Crystal  Symmetry  System  Method  Remark  Result
ScCuOS  P4/nmm  (100) surface, 3.6 Å film  MACE-MPA-0 (machine-learned potential)  -  surface energy per unit area 0.6 J/m2
IrI3 (iridium triiodide)  C2/m  -  r2SCAN+rVV10  -  hole effective mass (harmonic mean over directions) 1.349 m_0
Pt2Se3Te  P3m1  neutral Te-on-Pt antisite (site 4 of 4), 36-atom cell  HSE06+D3(BJ)  doubtful: the average over energy may be far from the value at the Fermi level itself, and can even change the other way  near-Fermi-level density of states (DOS, window half-width ≈ 0.4 eV) 0.219 states/eV per atom
ordered InP<sub>0.75</sub>Sb<sub>0.25</sub>  -  film with its surfaces parallel to the (11-20) planes, about 11 Å thick ({110} on the underlying cubic axes), with As for the outermost Sb  HSE12s  -  calculated smallest direct gap 1.392 eV
(110)-oriented ordered LaIn<sub>0.5</sub>Ga<sub>0.5</sub> surface  Fm-3m  13.5 Å film  r2SCAN+D3(BJ)-ATM  -  surface energy per unit area 1.0 J/m2
Hf2ZnN  R-3m  -  r2SCAN  -  E<sub>f</sub> -1.0 eV per atom
PtNi3Al4  I4/mmm  -  HSE06  -  calculated E<sub>g</sub> 0.0 eV
AlVO4  C2/m  -  BEEF-vdW  doubtful  hole effective mass (harmonic mean over directions) 3.358 m_0
(11-20)-oriented Pb<sub>2</sub>SnSeTe<sub>2</sub> surface  P3m1  11.1 Å film  optB86b-vdW  -  calculated smallest direct gap 0.810 eV
(110)-oriented SrCO<sub>3</sub> surface  Ama2  5.4 Å film  HSE06  -  electron affinity χ 1.8 eV
MnBiSe<sub>2</sub>Br  Pnma  -  HSE06  not the ground state  calculated E<sub>g</sub> 1.9 eV
Sc<sub>6</sub>PdSi<sub>2</sub>  P31m  arsenic-for-silicon substitution, 1 in 6  r2SCAN  doubtful: the cells may differ in a second way, such as a distortion that only some of them made, so their differences needn't come from the stated change  near-Fermi-level density of states (DOS, window half-width ≈ 0.4 eV) 1.098 states/eV per atom